Simulation summary

compound  symmetry  case  theory  remark  surface formation energy [J/m^2]
tetragonal Hf$_{2}$RuTe$_{2}$  I4/mmm, no. 139  (001) facet  r2SCAN+rVV10  -  0.28
monoclinic LuAgI$_{4}$  P2/c, no. 13  (100) facet  r2SCAN  -  0.02
monoclinic Sr$_{15}$HgSn$_{8}$O$_{32}$  Pm, no. 6  (001) facet  r2SCAN  -  0.81
orthorhombic La$_{2}$Ni$_{3}$  Cmce, no. 64  (131) facet, non-spin-polarized  r2SCAN  -  0.96
monoclinic Co$_{2}$OsGe$_{4}$Te$_{2}$  P2$_{1}$/c, no. 14  (100) facet, non-spin-polarized  r2SCAN  -  0.79
CsGaS2-mC64  C2/c  (001) surface  r2SCAN  -  0.21
Lu3As5O12  R3  (3-1-21) surface  r2SCAN  -  0.77
trigonal Tl$_{2}$TiF$_{6}$  P$\bar{3}$m1, no. 164  (0001) facet  PBEsol  -  0.10
Cu5O5N  P-1  (01-2) surface  r2SCAN+U+rVV10  perhaps lowered by a distortion  1.17
rhombohedral W$_{2}$O$_{7}$  R3, no. 146  (10$\bar{1}$1) facet  r2SCAN  may be polar  0.63
monoclinic GdAg$_{12}$Cd$_{11}$ZnGa$_{11}$Te$_{36}$  Cm, no. 8  (010) facet  r2SCAN+rVV10  -  0.35
B2 CoBe  -  (110) facet, non-spin-polarized  r2SCAN  -  3.04
alpha-strontium hafnium selenide  -  (101) facet  r2SCAN+rVV10  -  0.73
NiPd3  P-3m1  (02-21) surface  r2SCAN  -  1.56
monoclinic Co$_{2}$ZnGa$_{4}$Ge  P2, no. 3  (11$\bar{1}$) facet, non-spin-polarized  r2SCAN+rVV10  -  1.26
tetragonal Rh$_{2}$TiAl  I4/mmm, no. 139  (100) facet  r2SCAN  -  2.33
orthorhombic Cu$_{2}$SiTe$_{2}$Se  Cmc2$_{1}$, no. 36  (010) facet  r2SCAN+rVV10  -  0.41
chalcopyrite CdSiAs2  I-42d  (110) surface  r2SCAN+rVV10  -  0.76
orthorhombic ZnTiN$_{2}$ (zinc titanium nitride)  Pna2$_{1}$, no. 33  (320) facet  r2SCAN  may be polar  1.85
trigonal Hf$_{2}$In$_{2}$N  P$\bar{3}$m1, no. 164  (0001) facet  r2SCAN  -  0.50
rhombohedral Li$_{8}$MgNi  R$\bar{3}$m, no. 166  (0001) facet, non-spin-polarized  r2SCAN  -  0.51
CoGe2  I4/mcm  (100) surface  r2SCAN  -  1.14
tetragonal NbIr$_{2}$  P4/mcc, no. 124  (111) facet  r2SCAN+rVV10  -  2.47
orthorhombic Cu$_{3}$Al$_{2}$  Cmcm, no. 63  (010) facet  r2SCAN  -  1.19